Calculated properties

zinc-blende InP (space group F-43m), P on In's site next to Sn on In's site, charge +1, Cs symmetry, local vibrational mode: the 10th highest of 11, in a phonon gap by DFT-r2SCAN → fractional contribution of the defect's phosphorus atom to the kinetic energy of the mode 0.23, highest proportion of the mode's vibrational kinetic energy localised on any one of the 3 P neighbours 2.26 Å from the P of the defect 0.20, fraction of the mode's kinetic energy on a nearby In atom 0.07, proportion of the mode's vibrational kinetic energy localised on one P neighbour 2.26 Å from the P of the defect (2nd highest of 3 such neighbours) 0.06, fraction of the mode's kinetic energy on one P atom 2.26 Å from the defect P (3rd largest among 3 such atoms) 0.06, angular deviation from ⟨111⟩ of the motion of the phosphorus atom in the defect 18 deg